Calculated properties

formula, space group, theory, electron effective mass for density of states calculations [m_0], electron effective mass in the lightest direction [m_0], maximum directional electron effective mass [m_0], energy separation to the next conduction band at the CBM [eV], DOS effective mass md* for holes [m_0], minimum eigenvalue of the hole effective-mass tensor [m_0]
LaAgSe₂, P2₁/c, r2SCAN, 0.40, 0.28, 0.82, 0.96, 0.68, 0.22
Al₂S₃, R3̄c, r2SCAN+rVV10, 0.76, 0.38, 0.55, 1.01, 2.87, 0.82
BaCd₂P₂, P3̄m1, r2SCAN+rVV10, 0.36, 0.13, 3.47, 1.08, 0.81, 0.34
Mn₂Ga₂S₅, P3̄m1, r2SCAN+rVV10, 0.28, 0.22, 0.52, 0.32, 1.78, 0.69
CaMg₅Sb₂As₂, P3̄m1, r2SCAN+rVV10, 1.58, 0.28, 1.12, 0.68, 1.66, 0.43
Tl₃OBr, Pmma, r2SCAN+rVV10, 0.30, 0.13, 0.50, 0.98, 0.40, 0.26
CaGa₂Se₂Br₂, P3m1, r2SCAN, 0.27, 0.17, 0.92, 1.09, 3.61, 1.26
NaYS₂, R3̄m, r2SCAN, 1.446, 0.517, 0.74, 3.06, 2.258, 0.92